4H-carborundum, Mg_i, 4H phase, in the +2 charge state / DFT-HSE06 (remark: from a small supercell, whose images affect the defect strongly) / distance from Mg to each of its 4th through 6th closest Si neighbors: 2.46 Å / k_stretch(Mg–Si) for the 4th–6th nearest Si: 6.8 eV/Å²
zinc-blende GeSi, Mg_i, ordered structure, +2 charge state / DFT-HSE06 / d_Mg–Si (4 nearest Si): 2.54 Å / stretching force constant between magnesium and each of its 4 nearest silicon atoms: 4.6 eV/Å² / d_Mg–Ge (6 nearest Ge): 2.83 Å / stretching force constant between magnesium and each of its 6 nearest germanium atoms: 1.9 eV/Å²